DFT results

* Ta(NH2)(HF) on N-terminated ε-TaN(10-11): rev-vdW-DF2 (remark: some starts fell apart, so it may be short-lived) N–H bond length in the adsorbate 1.02 Å